DFT results

According to r2SCAN+rVV10, initially bare Rh(100), after adsorbing 7.0 S per nm² (1.15 nm² cell) (remark: its electronic state is in doubt; r2SCAN+rVV10's magnetism here may be an artefact) has an avg. Bader partial charge prior to modification, surface Rh binding 2 added S of -0.04 e, a q_Rh from Bader analysis, averaged over surface Rh with 2 bonded added S, after modification of 0.15 e, a mean d(Rh–Rh) of intact back bonds, pre-modification, surface Rh receiving 2 added S of 2.650 Å and an average length of the unbroken Rh–Rh back bonds after surface modification, for surface Rh atoms with 2 added S attached of 2.693 Å.